First-principles data

| Formula | Space group | System | Theory | Remark | Fermi contact hyperfine coupling of ¹⁹⁹Hg [MHz] | Anisotropic ¹⁹⁹Hg hyperfine constant b (A∥ = a + 2b) [MHz] |
|---|---|---|---|---|---|---|
| alpha-quartz SiO2 | P3221 | Hg on Si's site, charge -1, spin 1/2, about C2 symmetry, nucleus: Hg with 4 O at 1.98 to 2.20 Å, part of the defect and with the most spin | PBEsol on HSE06 geometries | the isotropic part lacks core polarization | 1065 | 89.0 |